{"compound": "Ta5Pt", "space_group": "Cmmm, orthorhombic", "method": "WC", "density of states N(E) averaged over approximately EF ± 0.2 eV [states/eV per atom]": 0.754}
{"compound": "Cs2YAgBr6", "space_group": "Fm-3m, cubic", "method": "DFT (PBEsol)", "V/N [Å^3/atom]": 34.1}